orthorhombic ordered Cd0.75Zn0.25O in Pmm2 | vdW-DF-cx | ΔHf -1.19 eV per atom
orthorhombic Fe2GeO in Cmmm | PBE | magnetization M 1.24 μ_B/atom